Relaxed structures from a DFT study of these cases:
- a Ga vacancy with added 3 H near the interface of Al2O3 on As-terminated In0.5Ga0.5As(001)
- a Ga vacancy near the interface of Al2O3 on As-terminated In0.5Ga0.5As(001)

They can include metastable forms and reference structures, such as a clean host or a free molecule. Learned potentials proposed many of the starting structures, and made any amorphous part.

A periodic cell (Al58As56Ga23H7In24O81, charge +2), relaxed in r2SCAN:
249
Lattice="11.849 0 0 0 11.7451 0 -0.5169 -0.4714 31.2563" pbc="T T T"
As 7.946 2.083 0.197
As 4.124 4.72 0.158
As 0.606 6.542 0.204
As 8.297 7.8 0.19
As 0.939 0.723 0.274
As 10.635 4.837 0.295
H 5.208 5.77 0.344
As 9.725 9.801 0.586
As 3.754 9.529 0.917
In 6.215 8.893 1.407
In -0.009 2.84 1.531
In 5.706 2.994 1.584
Ga 2.47 5.79 1.642
Ga 8.592 0.1 1.707
Ga 9.102 5.961 1.827
In 11.76 8.591 1.772
Ga 2.574 11.635 1.838
As 3.881 7.629 2.627
As 4.158 1.418 3.036
As 7.392 4.494 2.979
As 10.09 1.531 3.063
As 1.444 4.259 3.219
As 7.378 10.31 3.233
As 1.269 10.209 3.318
As 10.192 7.359 3.457
In 5.694 0.005 4.641
Ga 2.876 2.888 4.61
Ga 8.689 2.943 4.556
In 5.913 5.835 4.65
Ga 2.742 8.781 4.621
In 11.546 0.062 4.673
Ga 8.773 8.869 4.74
In 11.75 5.729 4.753
As 1.458 1.454 6.048
As 7.346 1.472 6.049
As 4.197 4.426 6.036
As 10.043 4.323 6.112
As 1.479 7.285 6.124
As 7.347 7.405 6.122
As 4.139 10.22 6.066
As 10.084 10.305 6.206
Ga 2.787 -0.033 7.514
Ga 8.683 0.019 7.606
In 5.792 2.939 7.576
In 11.689 2.872 7.581
Ga 2.831 5.847 7.582
Ga 8.714 5.846 7.565
In 5.73 8.825 7.633
In 11.71 8.768 7.608
As 4.187 1.39 8.975
As 1.451 4.367 9.009
As 7.376 4.402 9.048
As 10.059 7.305 9.038
As 1.433 10.313 9.009
As 10.082 1.429 9.054
As 4.162 7.296 9.051
As 7.353 10.284 9.069
Ga 2.789 2.821 10.418
Ga 2.818 8.857 10.432
Ga 8.746 2.912 10.519
In 11.631 5.768 10.489
In 5.788 5.876 10.535
In 5.775 -0.017 10.588
In 11.664 -0.038 10.558
Ga 8.703 8.793 10.56
As 4.335 4.123 11.836
As 1.244 7.511 11.761
As 1.423 1.475 11.964
As 7.393 1.489 12.013
As 10.108 4.301 12.033
As 7.324 7.332 12.031
As 4.22 10.153 11.97
As 10.088 10.243 12.034
H 3.398 4.978 12.65
H 2.189 6.703 12.616
Ga 2.804 -0.091 13.292
Ga 8.666 5.778 13.41
Ga 8.748 0.023 13.485
In -0.164 2.839 13.588
In 5.844 2.863 13.635
In -0.204 8.77 13.571
In 5.659 8.627 13.671
As 4.129 1.29 14.814
H 2.18 4.998 14.791
As 3.806 7.054 14.751
As 1.475 10.315 14.831
As 9.993 7.174 14.889
As 7.401 10.281 14.86
As 10.126 1.382 15.128
As 7.318 4.51 15.074
As 1.208 4.051 15.483
Ga 2.935 8.833 16.212
Ga 8.763 8.81 16.326
In 5.643 -0.189 16.362
Ga 8.689 2.975 16.461
In 5.377 5.836 16.469
In -0.085 -0.202 16.624
Ga 2.804 2.418 16.574
In 11.465 5.856 16.627
As 0.791 8.037 17.495
As 6.572 7.98 17.519
H 8.43 0.357 17.704
As 7.32 1.393 17.742
As 4.563 3.581 17.774
As 2.142 0.464 17.863
As 10.641 9.494 17.918
As 4.691 9.63 17.877
As 9.952 4.487 18.288
H 1.113 7.776 18.955
Al 2.989 3.947 19.46
O 9.561 -0.278 19.744
O 1.377 4.64 19.789
O 6.84 5.869 19.85
Al -0.188 3.712 19.895
Al 6.883 7.803 19.921
O -0.019 1.921 19.978
Al 8.595 5.672 19.988
Al 1.565 1.02 20.122
Al 7.443 1.716 20.176
O 6.906 9.564 20.225
O 4.458 0.323 20.338
O 8.752 7.446 20.397
Al 10.376 1.009 20.492
O 9.114 2.296 20.529
Al 8.287 10.632 20.522
O 3.786 5.132 20.61
Al 5.565 10.772 20.587
O 2.725 2.487 20.687
O 6.078 2.765 20.715
Al 4.482 1.935 20.772
O 7.075 0.137 20.913
Al 5.441 5.712 20.906
Al 2.091 5.805 21.089
O 5.412 7.476 21.117
O 1.134 -0.144 21.333
O 2.581 7.479 21.461
O 11.132 3.812 21.629
O 8.713 4.909 21.611
O 0.345 6.337 21.677
Al 9.821 8.205 21.653
O -0.327 8.851 21.857
O 9.106 9.832 21.879
Al 9.317 3.279 22.026
Al 4.099 8.275 22.037
O 4.686 9.992 22.013
O 10.478 0.688 22.277
O 6.215 5.085 22.437
Al 0.644 10.351 22.382
O 4.404 2.598 22.519
Al 6.163 3.282 22.47
Al 1.03 7.803 22.454
O 1.974 4.728 22.551
O 7.777 2.508 22.655
Al 2.695 3.148 22.718
Al 0.173 4.923 22.692
Al 7.903 5.847 22.924
O 9.251 7.117 22.977
O 1.907 9.346 23.081
Al 9.737 10.831 23.187
Al 11.404 1.796 23.325
O 1.227 2.378 23.302
Al 4.769 10.92 23.569
O 5.88 0.679 23.749
O 10.084 2.94 23.693
O 4.059 7.67 23.754
O 11.391 10.667 23.825
O 8.455 -0.042 23.994
Al 7.466 1.417 24.001
O 3.515 0.441 24.136
O 1.142 7.294 24.192
O 6.094 3.092 24.333
O 7.07 6.997 24.267
Al 4.62 1.873 24.421
O 8.291 4.805 24.393
O 11.428 5.109 24.386
O 6.099 9.93 24.366
O 3.207 3.217 24.625
Al 8.803 7.66 24.612
Al 2.545 8.52 24.607
O 9.041 9.378 24.552
Al 5.369 7.142 24.799
Al 9.926 4.235 24.91
O 3.748 9.905 24.888
Al 7.689 10.382 24.922
O -0.027 1.322 24.996
Al 6.64 4.593 25.091
Al 1.528 2.309 25.204
O 5.067 5.437 25.278
Al -0.127 -0.361 25.392
Al 0.721 6.075 25.424
Al 2.999 -0.374 25.693
O 7.923 1.606 25.787
Al 3.552 4.553 25.789
O 9.644 6.918 25.912
O 2.403 5.825 25.976
Al 5.299 9.799 25.995
O 1.34 10.643 25.97
O 2.442 1.213 26.306
O 4.949 1.824 26.251
O 0.987 3.561 26.28
O 5.323 8.045 26.352
O 2.227 8.346 26.392
O 10.368 0.001 26.522
O 9.844 3.404 26.462
Al 9.544 1.615 26.59
O 7.092 10.236 26.577
Al 6.56 2.259 26.707
O 6.789 4.03 26.737
O 4.347 10.967 26.976
O 0.249 6.611 27.139
Al 10.354 7.648 27.316
O 11.169 9.224 27.331
O 3.567 3.75 27.416
Al 1.156 9.469 27.403
Al 3.537 1.933 27.511
Al 2.206 6.888 27.513
Al 1.116 3.522 28.006
Al 10.698 10.822 28.029
Al 5.217 7.542 28.064
O 8.532 8.372 28.163
Al 7.75 9.946 28.192
Al 9.698 3.645 28.307
Al 6.75 4.769 28.327
O 3.875 6.427 28.25
O 6.904 1.9 28.37
O 9.399 1.861 28.38
O 6.617 6.525 28.439
O 0.553 11.047 28.455
O 11.364 4.069 28.637
O 1.903 2.031 28.67
O 1.76 5.163 28.662
O 9.084 11.039 28.721
Al 4.772 11.101 28.718
O 8.445 4.829 28.753
O 10.243 6.698 28.823
O 1.814 8.345 28.756
O 4.461 1.224 28.908
Al 3.634 4.773 28.931
Al -0.041 5.796 28.932
O 4.716 9.01 28.927
Al 8.422 6.779 29.035
O 6.583 11.03 29.035
Al 8.028 0.735 29.176
O 5.442 4.001 29.21
Al 1.636 0.378 29.433
O 3.053 10.902 29.447
Al 5.697 2.257 29.642
Al 3.088 9.118 29.701
H 9.616 9.514 30.408

A periodic cell (Al58As56Ga23H7In24O81, charge +2), relaxed in r2SCAN:
249
Lattice="11.849 0 0 0 11.7451 0 -0.5169 -0.4714 31.2563" pbc="T T T"
As 0.921 0.739 0.23
As 4.15 4.731 0.229
As 7.961 2.07 0.253
As 8.129 7.757 0.261
As 10.67 4.88 0.412
H 5.258 5.759 0.404
As 0.693 6.541 0.495
As 3.477 9.375 0.648
As 9.613 9.719 0.633
In 11.821 2.786 1.539
In 5.817 8.752 1.525
Ga 2.664 11.498 1.592
Ga 8.535 0.024 1.736
In 5.742 2.966 1.674
Ga 2.635 5.755 1.899
Ga 9.026 5.974 1.867
In 11.713 8.649 1.869
As 4.124 1.335 3
As 10.098 1.421 3.088
As 7.408 4.444 3.1
As 4.206 7.232 3.161
As 7.265 10.2 3.198
As 1.427 4.151 3.282
As 1.415 10.166 3.297
As 10.162 7.329 3.511
Ga 8.71 2.862 4.547
In 5.68 -0.043 4.616
Ga 2.869 2.767 4.632
Ga 2.839 8.678 4.644
In 11.598 11.659 4.629
In 5.737 5.76 4.652
Ga 8.669 8.794 4.741
In 11.742 5.682 4.757
As 1.432 1.352 6.078
As 7.346 1.4 6.063
As 4.197 4.24 6.128
As 10.024 4.279 6.136
As 1.498 7.219 6.14
As 7.294 7.271 6.128
As 4.158 10.188 6.124
As 10.05 10.232 6.174
Ga 2.767 -0.102 7.532
In 11.669 2.809 7.537
Ga 2.874 5.763 7.549
In 11.703 8.71 7.532
Ga 8.69 -0.041 7.573
In 5.807 2.843 7.6
Ga 8.663 5.801 7.558
In 5.749 8.738 7.624
As 4.184 1.341 9.043
As 1.415 4.349 9.003
As 10.063 7.267 8.982
As 1.416 10.225 9.014
As 10.084 1.373 9.053
As 7.344 4.337 9.095
As 4.2 7.19 9.069
As 7.352 10.241 9.067
Ga 2.56 2.658 10.278
In 11.562 5.728 10.441
Ga 2.804 8.728 10.37
In -0.171 -0.084 10.526
Ga 8.728 2.842 10.487
Ga 8.783 8.788 10.466
In 5.761 -0.093 10.588
In 5.773 5.77 10.638
As 1.208 7.425 11.727
As 7.488 7.273 11.908
As 4.161 10.073 11.934
As 1.429 1.421 12.021
As 7.324 1.482 12.001
As 10.098 4.237 12.011
As 10.093 10.239 12.029
As 4.19 4.698 12.464
H 2.074 6.482 12.514
Ga 2.834 -0.154 13.312
Ga 8.7 0.017 13.422
Ga 8.716 5.729 13.389
In 5.844 8.653 13.371
In 11.619 8.691 13.509
In -0.17 2.84 13.568
In 5.849 2.984 13.585
As 4.44 6.469 14.196
H 3.015 6.94 14.367
As 4.218 1.237 14.75
H 2.215 4.795 14.796
As 7.394 10.238 14.823
As 1.408 10.265 14.79
As 10.025 7.12 14.884
As 10.045 1.409 15.052
As 7.436 4.449 15.109
As 1.19 3.967 15.535
Ga 8.707 8.717 16.245
In 5.733 -0.178 16.354
In 11.498 11.476 16.436
Ga 2.839 2.272 16.461
Ga 8.744 2.96 16.523
In 5.473 5.608 16.518
In 11.522 5.888 16.656
Ga 2.529 9.834 16.945
As 6.471 7.905 17.455
As 4.543 3.446 17.729
As 0.652 8.176 17.673
H 8.48 0.346 17.759
As 1.865 0.387 17.774
As 7.37 1.383 17.796
As 10.422 9.524 17.899
As 4.768 9.68 17.953
As 10.008 4.505 18.306
H 0.799 7.89 19.155
Al 3.025 3.932 19.433
O 9.612 -0.225 19.773
O 1.424 4.648 19.752
O 6.882 5.867 19.802
O 0.032 1.937 19.938
Al -0.135 3.727 19.904
Al 6.922 7.807 19.89
Al 8.633 5.679 20.004
Al 1.588 0.996 20.102
O 6.974 9.576 20.146
O 4.502 0.299 20.314
Al 7.469 1.725 20.258
O 2.769 2.403 20.433
O 8.778 7.457 20.388
Al 10.422 1.058 20.525
O 9.145 2.338 20.533
O 3.832 5.138 20.541
Al 8.348 10.645 20.515
Al 5.628 10.771 20.597
O 6.058 2.744 20.723
Al 4.464 1.902 20.799
O 7.119 0.123 20.943
Al 5.481 5.724 20.87
Al 2.144 5.82 21.044
O 5.46 7.493 21.065
O 1.152 -0.152 21.305
O 2.646 7.497 21.402
O 11.171 3.827 21.624
O 8.744 4.94 21.627
O 0.394 6.364 21.594
Al 9.848 8.217 21.665
O -0.299 8.866 21.838
O 9.139 9.846 21.879
Al 9.335 3.306 22.046
Al 4.156 8.29 22.017
O 4.755 10.002 22.014
O 10.526 0.758 22.296
O 6.233 5.107 22.395
Al 1.091 7.829 22.391
Al 0.653 10.373 22.391
O 4.34 2.661 22.488
Al 6.145 3.307 22.468
O 2.001 4.766 22.518
O 7.776 2.527 22.628
Al 0.19 4.984 22.653
Al 7.913 5.883 22.94
Al 2.731 3.266 22.957
O 9.293 7.139 22.989
O 1.94 9.369 23.038
Al 9.731 10.809 23.238
Al 11.412 1.856 23.373
O 1.25 2.437 23.383
Al 4.798 10.953 23.579
O 5.886 0.741 23.721
O 10.084 2.997 23.706
O 4.113 7.688 23.718
O 11.408 10.7 23.824
O 8.472 0.003 24.005
Al 7.475 1.459 24.012
O 3.541 0.494 24.141
O 1.242 7.266 24.089
O 7.095 7.064 24.211
O 6.092 3.133 24.308
O -0.4 5.152 24.336
O 8.294 4.836 24.4
O 6.141 10.005 24.38
Al 4.649 1.899 24.486
O 9.062 9.423 24.529
Al 8.816 7.699 24.624
Al 2.59 8.54 24.57
O 3.258 3.293 24.699
Al 5.408 7.17 24.792
Al 9.948 4.301 24.931
O 3.773 9.94 24.852
O -0.056 1.367 25.045
Al 7.723 10.435 24.976
Al 6.675 4.585 25.135
Al 1.49 2.343 25.289
O 5.133 5.469 25.292
Al 0.818 6.072 25.34
Al -0.145 -0.331 25.413
Al 3.023 -0.333 25.689
O 7.901 1.643 25.805
Al 3.632 4.616 25.875
O 9.585 6.928 25.947
O 1.355 10.71 25.937
O 2.474 5.871 25.958
Al 5.328 9.828 26.001
O 2.466 1.266 26.315
O 4.958 1.925 26.291
O 0.967 3.652 26.289
O 5.342 8.07 26.324
O 2.239 8.405 26.327
O 10.299 -0.007 26.487
O 9.855 3.439 26.465
Al 9.537 1.64 26.604
O 7.118 10.238 26.608
Al 6.571 2.284 26.794
O 6.815 4.049 26.777
O 0.298 6.682 26.924
O 4.418 11.078 26.891
Al 10.582 7.521 27.249
O 11.148 9.219 27.261
Al 1.141 9.522 27.348
O 3.533 3.825 27.488
Al 2.149 6.953 27.494
Al 3.507 2.005 27.57
Al 1.1 3.629 28.024
Al 10.625 10.786 28
Al 5.216 7.591 28.058
Al 9.695 3.677 28.316
O 3.845 6.494 28.252
Al 7.697 9.985 28.271
O 9.391 1.896 28.377
Al 6.761 4.813 28.371
O 6.597 6.55 28.439
O 8.418 8.429 28.354
O 0.465 11.097 28.379
O 6.914 1.983 28.454
O 1.862 2.104 28.643
O 11.35 4.077 28.718
O 1.689 5.266 28.723
O 1.776 8.414 28.671
O 9.056 11.077 28.743
Al 4.758 11.184 28.66
O 8.469 4.88 28.779
O 10.339 6.731 28.841
O 4.707 9.127 28.795
O 4.465 1.303 28.926
Al 3.626 4.868 29.005
O 6.554 11.136 29.032
Al 8.445 6.831 29.099
Al 8.016 0.769 29.226
O 5.436 4.063 29.247
O 2.974 11.01 29.184
Al 1.552 0.427 29.355
Al -0.087 5.716 29.358
Al 3.06 9.25 29.588
Al 5.682 2.321 29.719
H 9.521 9.441 30.461

A periodic cell (Al58As56Ga23H7In24O81, charge +1, net moment 1 μB), relaxed in r2SCAN:
249
Lattice="11.849 0 0 0 11.7451 0 -0.5169 -0.4714 31.2563" pbc="T T T"
As 0.925 0.732 0.225
As 7.956 2.068 0.246
As 4.145 4.713 0.211
As 8.123 7.746 0.255
As 10.661 4.853 0.405
H 5.254 5.738 0.395
As 0.684 6.519 0.495
As 3.474 9.361 0.642
As 9.609 9.706 0.63
In 5.804 8.732 1.543
In 11.816 2.768 1.551
Ga 2.657 11.48 1.599
Ga 8.534 0.012 1.736
In 5.734 2.949 1.681
Ga 2.632 5.731 1.894
Ga 9.016 5.954 1.86
In 11.702 8.628 1.875
As 4.116 1.32 3.005
As 10.095 1.398 3.094
As 7.4 4.427 3.105
As 4.196 7.201 3.167
As 7.264 10.186 3.197
As 1.43 4.132 3.282
As 1.406 10.145 3.3
As 10.15 7.305 3.509
In 5.674 -0.062 4.622
Ga 8.706 2.843 4.558
In 11.596 11.638 4.649
Ga 2.864 2.751 4.653
In 5.725 5.733 4.672
Ga 2.824 8.647 4.654
Ga 8.664 8.775 4.75
In 11.737 5.66 4.758
As 1.427 1.331 6.09
As 7.339 1.379 6.067
As 10.042 4.244 6.136
As 7.296 7.247 6.135
As 4.145 10.159 6.111
As 4.183 4.224 6.155
As 1.467 7.202 6.157
As 10.046 10.206 6.19
Ga 2.771 11.615 7.54
Ga 8.684 -0.062 7.59
In 5.789 2.798 7.624
In 11.685 2.794 7.58
Ga 2.808 5.72 7.582
Ga 8.688 5.773 7.552
In 5.742 8.726 7.619
In 11.675 8.681 7.589
As 4.162 1.285 9.029
As 4.14 7.213 9.047
As 10.038 7.223 9.046
As 1.401 10.215 9.029
As 10.069 1.358 9.067
As 1.43 4.277 9.057
As 7.367 4.319 9.066
As 7.352 10.2 9.077
Ga 2.776 2.734 10.445
Ga 2.794 8.753 10.418
Ga 8.742 2.853 10.515
In 11.586 5.684 10.483
In 5.764 5.799 10.512
Ga 8.712 8.728 10.539
In 5.765 -0.109 10.572
In 11.66 -0.097 10.553
As 1.217 7.421 11.77
As 4.323 4.061 11.86
As 1.387 1.419 12.002
As 7.376 1.418 11.999
As 7.324 7.258 12.008
As 4.175 10.095 11.969
As 10.091 10.181 12.048
As 10.098 4.221 12.065
H 2.117 6.519 12.569
H 3.368 4.855 12.713
Ga 2.795 -0.118 13.293
Ga 8.762 0.005 13.445
Ga 8.679 5.736 13.393
In 5.845 2.791 13.615
In -0.22 8.687 13.572
In 5.779 8.719 13.554
In -0.07 2.902 13.662
H 3.121 6.615 14.106
As 4.119 1.241 14.839
As 1.459 10.274 14.844
As 9.985 7.112 14.915
As 7.428 10.304 14.886
As 10.103 1.411 15.065
As 1.5 4.414 15.09
As 7.333 4.448 15.055
As 4.086 7.277 15.05
Ga 2.749 2.701 16.305
Ga 8.764 8.77 16.305
In 5.664 -0.19 16.4
Ga 2.816 8.912 16.39
Ga 8.706 2.957 16.485
In 11.561 5.703 16.506
In 11.574 11.46 16.478
In 5.511 5.683 16.595
As 0.718 7.962 17.528
As 6.566 7.965 17.519
H 8.456 0.351 17.746
As 1.749 0.896 17.683
As 4.563 3.496 17.731
As 7.341 1.382 17.781
As 10.609 9.467 17.928
As 4.697 9.621 17.929
As 9.986 4.496 18.272
H 1.04 7.739 18.992
Al 3.02 3.948 19.427
O 9.602 -0.248 19.759
O 1.413 4.652 19.752
O 6.879 5.885 19.821
Al -0.157 3.736 19.878
Al 6.924 7.83 19.92
O 0.018 1.942 19.978
Al 8.633 5.693 19.986
Al 1.604 1.045 20.116
Al 7.463 1.741 20.22
O 6.949 9.599 20.19
O 4.483 0.329 20.297
O 8.778 7.472 20.398
Al 10.408 1.042 20.513
O 9.139 2.324 20.535
O 2.766 2.455 20.532
Al 8.326 10.663 20.532
O 3.824 5.15 20.553
Al 5.607 10.797 20.597
O 6.072 2.772 20.718
Al 4.482 1.932 20.792
O 7.103 0.155 20.94
Al 5.475 5.738 20.877
Al 2.134 5.829 21.039
O 5.455 7.505 21.085
O 1.182 -0.159 21.27
O 2.638 7.507 21.403
O 11.155 3.85 21.604
O 8.741 4.949 21.614
O 0.387 6.38 21.593
Al 9.851 8.232 21.662
O -0.299 8.883 21.84
O 9.134 9.858 21.884
Al 9.336 3.316 22.03
Al 4.143 8.308 22.015
O 4.735 10.025 22.011
O 10.532 0.734 22.286
O 6.235 5.119 22.403
Al 1.087 7.841 22.389
Al 0.663 10.387 22.376
O 4.374 2.659 22.5
Al 6.163 3.321 22.468
O 1.991 4.77 22.512
O 7.786 2.542 22.639
Al 0.183 4.991 22.638
Al 2.727 3.248 22.88
Al 7.921 5.892 22.931
O 9.296 7.15 22.989
O 1.945 9.381 23.033
Al 9.744 10.821 23.234
O 1.251 2.423 23.342
Al 11.416 1.847 23.356
Al 4.799 10.963 23.579
O 5.893 0.742 23.732
O 10.095 2.993 23.689
O 4.109 7.701 23.717
O 11.422 10.709 23.823
O 8.479 0.011 24.003
Al 7.479 1.466 24.012
O 3.541 0.503 24.13
O 1.236 7.282 24.087
O 7.097 7.064 24.216
O 6.103 3.141 24.311
O -0.402 5.158 24.325
O 8.305 4.843 24.391
O 6.144 10.004 24.371
Al 4.648 1.915 24.464
O 9.069 9.43 24.53
Al 8.819 7.707 24.624
Al 2.589 8.551 24.567
O 3.241 3.296 24.663
Al 5.405 7.176 24.785
O 3.775 9.951 24.85
Al 9.954 4.293 24.916
O -0.039 1.377 25.029
Al 7.725 10.44 24.965
Al 6.68 4.602 25.123
Al 1.509 2.359 25.256
O 5.129 5.473 25.28
Al 0.818 6.076 25.329
Al -0.131 -0.316 25.409
Al 3.028 -0.32 25.682
O 7.902 1.647 25.806
Al 3.622 4.616 25.847
O 2.476 5.88 25.946
O 1.363 10.718 25.937
O 9.583 6.941 25.951
Al 5.331 9.834 25.994
O 2.467 1.279 26.3
O 4.952 1.943 26.276
O 0.972 3.662 26.265
O 5.341 8.077 26.317
O 2.243 8.414 26.325
O 10.312 0.008 26.483
O 9.859 3.44 26.456
Al 9.534 1.645 26.604
O 7.12 10.243 26.599
Al 6.567 2.299 26.782
O 6.822 4.063 26.766
O 0.3 6.691 26.913
O 4.424 11.091 26.884
Al 10.586 7.529 27.247
O 11.152 9.227 27.261
Al 1.146 9.531 27.346
O 3.525 3.835 27.47
Al 2.149 6.958 27.487
Al 3.507 2.014 27.557
Al 1.105 3.638 28.002
Al 10.63 10.796 27.996
Al 5.216 7.598 28.051
O 3.845 6.501 28.245
Al 9.698 3.684 28.312
Al 7.7 9.993 28.263
O 9.39 1.906 28.375
O 6.911 1.992 28.442
Al 6.764 4.824 28.36
O 6.598 6.56 28.428
O 8.421 8.438 28.353
O 0.47 11.106 28.374
O 1.861 2.112 28.63
O 11.355 4.084 28.701
O 1.689 5.277 28.708
O 1.778 8.421 28.666
O 9.057 11.088 28.731
Al 4.759 11.193 28.653
O 8.471 4.889 28.768
O 10.345 6.737 28.838
O 4.708 9.135 28.786
O 4.464 1.313 28.914
Al 3.628 4.873 28.992
O 6.554 11.143 29.021
Al 8.448 6.839 29.098
Al 8.012 0.778 29.22
O 5.436 4.073 29.229
O 2.978 11.017 29.179
Al 1.555 0.436 29.353
Al -0.084 5.718 29.356
Al 3.063 9.256 29.587
Al 5.68 2.331 29.714
H 9.522 9.427 30.458
